Simulation summary

| formula | symmetry | system | theory | result |
|---|---|---|---|---|
| TiIrRhIn | I-4m2, #119 | ε_biax = +1% in the (001) plane, all other strains zero | r2SCAN | mean nearest-neighbour distance 2.758 Å; minimum first-shell distance around Ti 2.758 Å; maximum first-shell bond length around titanium 3.014 Å |
| ordered Mg0.5Zn0.5Lu | P4/mmm, #123 | cell parameters taken from MgLa2Zn | PBEsol | mean nearest-neighbour distance 3.225 Å; mean bond length between the Lu site and its 13 nearest neighbours 3.447 Å |